formula & system & method & remark & result \\
\hline
reaction SiH4* + Cl* → SiH3* + HCl* on Ni/Si-terminated NiSi(010) (axes b < a < c) & - & harmonic transition-state theory on r2SCAN+rVV10//rev-vdW-DF2 & the same calculation in rev-vdW-DF2 missed its lab check on barriers; a pose with a barely broken bond is lower & lg(k_rev/s⁻¹) at 300 °C, site-normalised, unit coverages 10.2 \\
reaction Mo((CH3)3CNH)((CH3)3CN)(NH2)* → Mo((CH3)3CNH)((CH3)3CN)(NH)* + H* on Mo/N-terminated β-Mo2N(001) & - & harmonic transition-state theory on optB88-vdW//rev-vdW-DF2 & the same calculation in rev-vdW-DF2 missed its lab check on barriers & lg(k_rev/s⁻¹) at 300 °C, site-normalised, unit coverages 2.2 \\
elementary step NH₃* + O* → NH₂* + OH* on hexagonal MoSi₂(101̄1) with Si termination & - & harmonic transition-state theory on RPBE//rev-vdW-DF2 & - & lg(k_rev/s⁻¹) at 300 °C, site-normalised, unit coverages 10.2 \\
the reaction CH3OH* + F* → CH3O* + HF* on Rh(111) & - & harmonic transition-state theory on rev-vdW-DF2 & this method missed its lab check on barriers & lg(k_rev/s⁻¹) at 300 °C, site-normalised, unit coverages 11.4 \\
surface reaction NH₂* + O* ⟶ NH* + OH* on the Al/Co-terminated CoAl(110) slab & - & harmonic transition-state theory on RPBE//rev-vdW-DF2 & - & lg(k_rev/s⁻¹) at 300 °C, site-normalised, unit coverages 6.9 \\
reaction Ti(Cp)* + H* → Ti* + CpH* on Si-terminated TiSi(210) (axes b < c < a) & - & harmonic transition-state theory on r2SCAN+rVV10//rev-vdW-DF2 & the same calculation in rev-vdW-DF2 missed its lab check on barriers; only an estimate, as no saddle converged & lg(k_rev/s⁻¹) at 300 °C, site-normalised, unit coverages 8.2 \\
CH₃CH₂OH* → CH₃CHOH* + H* on ethylbenzene-precovered Ru(0001) (1.3 molecules/nm²) & 1.59 nm² cell, PhEt: ethylbenzene & harmonic transition-state theory on RPBE//rev-vdW-DF2 & - & lg(k_rev/s⁻¹) at 300 °C, site-normalised, unit coverages 3.7 \\
bond scission in SiHF* yielding SiH* + F* on TiSi₂(111) (Strukturbericht C54, Si-terminated, 17.6 preadsorbed Si* per nm²) & 1.36 nm² cell & harmonic transition-state theory on optB88-vdW//rev-vdW-DF2 & the same calculation in rev-vdW-DF2 missed its lab check on clean surfaces' barriers; the surface itself rearranges; the layer rearranges into a lower form than its reference; an adsorbed state may be short-lived; the layer has a lower arrangement that the search missed; the search may have missed a lower arrangement of the layer & lg(k_rev/s⁻¹) at 300 °C, site-normalised, unit coverages 4.6 \\
reaction NiCl* → Ni* + Cl* on Al/Ni-terminated NiAl(110) precovered with 6.4 CH per nm² & 0.94 nm² cell & harmonic transition-state theory on r2SCAN+rVV10//rev-vdW-DF2 & the same calculation in rev-vdW-DF2 missed its lab check on clean surfaces' barriers; the layer rearranges into a lower form than its reference; the surface itself rearranges; the layer has a lower arrangement that the search missed; counts from the reactant's rearranged layer & lg(k_rev/s⁻¹) at 300 °C, site-normalised, unit coverages 9.4 \\
MoO(CH₃)Cl₂* → MoO(CH₃)Cl* + Cl* on Mo(110) & - & harmonic transition-state theory on r2SCAN+rVV10//rev-vdW-DF2 & the same calculation in rev-vdW-DF2 missed its lab check on barriers & lg(k_rev/s⁻¹) at 300 °C, site-normalised, unit coverages 5.7 \\
Pt(CH₃)₂* → Pt(CH₃)* + CH₃* over the Si-terminated (011) facet of PtSi (b < a < c) & - & harmonic transition-state theory on RPBE//rev-vdW-DF2 & the barrier may be too low, as DFT didn't follow the whole path; an earlier saddle may be higher & lg(k_rev/s⁻¹) at 300 °C, site-normalised, unit coverages 4.7 \\
formation of HCl* and OH* from H₂O* and Cl* on Al-terminated γ-TiAl(110) & - & harmonic transition-state theory on RPBE//rev-vdW-DF2 & - & lg(k_rev/s⁻¹) at 300 °C, site-normalised, unit coverages 10.1 \\
the reaction Al(C2H5)(Cp)* → Al(Cp)* + C2H5* on Al-terminated θ-CuAl2(001) & - & harmonic transition-state theory on RPBE//rev-vdW-DF2 & the path may not begin at the reactant's pose & lg(k_rev/s⁻¹) at 300 °C, site-normalised, unit coverages 1.7 \\
loss of one Br atom from adsorbed Al(CH₃)₂BrCl to the surface, forming Al(CH₃)₂Cl* and Br*, on Al-terminated Al₃Ti(110) & - & harmonic transition-state theory on RPBE//rev-vdW-DF2 & an adsorbate has partly split & lg(k_rev/s⁻¹) at 300 °C, site-normalised, unit coverages 9.3 \\
SiN* → N* + Si* on Ni-terminated δ-Ni₂Si(100) (b < a < c setting) & - & harmonic transition-state theory on r2SCAN+rVV10//rev-vdW-DF2 & the same calculation in rev-vdW-DF2 missed its lab check on barriers; the surface itself rearranges & lg(k_rev/s⁻¹) at 300 °C, site-normalised, unit coverages 7.8 \\
reaction AlCpI* → AlI* + (Cp)* on Al-terminated Al3Ta(110) & - & harmonic transition-state theory on RPBE//rev-vdW-DF2 & the surface itself rearranges & lg(k_rev/s⁻¹) at 300 °C, site-normalised, unit coverages 9.7 \\
elementary step WO₂Cl₂* + SiI₃* → WO₂Cl* + SiClI₃* on Si-terminated tetragonal WSi₂(112) & - & harmonic transition-state theory on optB88-vdW//rev-vdW-DF2 & the same calculation in rev-vdW-DF2 missed its lab check on barriers; an adsorbate has partly split; only an estimate, as no saddle converged; further bonds break past the saddle & lg(k_rev/s⁻¹) at 300 °C, site-normalised, unit coverages 5.2 \\
reaction IrCp(CO)2* + O* → Ir(cyclo[CCHCHCHCH])(CO)2* + OH* on Ir(211) & - & harmonic transition-state theory on optB88-vdW//rev-vdW-DF2 & the same calculation in rev-vdW-DF2 missed its lab check on barriers & lg(k_rev/s⁻¹) at 300 °C, site-normalised, unit coverages -9.4 \\
reaction 2 NH2* → NH3* + NH* on N/Ti-terminated TiN(100) & - & harmonic transition-state theory on rev-vdW-DF2 & this method missed its lab check on barriers; a lower minimum than the products' lies just after the saddle & lg(k_rev/s⁻¹) at 300 °C, site-normalised, unit coverages 13.1 \\
the reaction Al(C2H5)2* + ScI3* → Al(C2H5)2I* + ScI2* on Al/Sc-terminated Al3Sc(111) & - & harmonic transition-state theory on r2SCAN+rVV10//rev-vdW-DF2 & the same calculation in rev-vdW-DF2 missed its lab check on barriers; an adsorbate has partly split; a lower path, on which other bonds change too, may exist & lg(k_rev/s⁻¹) at 300 °C, site-normalised, unit coverages 7.4 \\
reaction Ir(EtCp)(cod)* → Ir(cyclo[C(CHCH3)CHCHCHCH])(cod)* + H* on Al/Ir-terminated IrAl(110) & cod: 1,5-cyclooctadiene & harmonic transition-state theory on RPBE//rev-vdW-DF2 & - & lg(k_rev/s⁻¹) at 300 °C, site-normalised, unit coverages 4.2; reactive sticking coefficient at 300 °C (log10) -17.2 \\